Calculated properties

[rev-vdW-DF2//r2SCAN+rVV10] bare Mo(110) surface, MoCl5 adsorbed on a full inhibitor layer of isopropanol (bound by iPrOH → C3H7O* + ½ H2; 3.9 per nm²), 1.54 nm² supercell (remark: not checked against measurements; the inhibitors move aside, over an unknown barrier): adsorption energy for molecular (undissociated) adsorption, negative if favourable = -4.37 eV
[ωB97M-V//ωB97X-D3(BJ)] gaseous MoO2Cl2(NHMe2), name: dichloro(dimethylamine)dioxomolybdenum (remark: not checked against measurements): vertical IP = 10.68 eV, adiabatic ionisation energy (cation relaxes to weakly associated fragments) = 8.60 eV, vertical first electron affinity = 1.76 eV, EA (adiabatic) = 2.33 eV, vertical detachment energy of the anion = 2.74 eV